Calculated properties

Within GGA-PBEsol, ZrSi5Ge5C (space group Cm, No. 8) is found to have a Zr-site bond length averaged over the 2 nearest neighbours of 2.210 Å.
Hf3Nb5N8 (space group Fmm2, No. 42) (-3% isotropic strain within the (001) plane) was studied in GGA-PBE, where its calculated Eg equals 0.00 eV.
Pb5Zr3Ti2O15 (space group R3m, No. 160) (+2.4% biaxial (0001) strain at constant perpendicular cell length) was studied in LDA, where its electron effective mass equals 0.82 m_e.
ordered Zn0.5Hg0.5Te (space group R3m, No. 160) (-1% isotropic strain within the (0001) plane) was studied in GGA-PBE, where its total energy per atom referenced to zero strain equals 1.809 meV per atom and its ⟨σ∥⟩ (tension positive) equals -0.752 GPa.